{"formula": "V(SO4)2Cl", "sg": "C2/m, #12", "xc": "r2SCAN+rVV10", "E above hull [meV/atom]": 111, "E_coh [eV atom⁻¹]": 4.39, "volumetric mass density [g cm⁻³]": 2.84}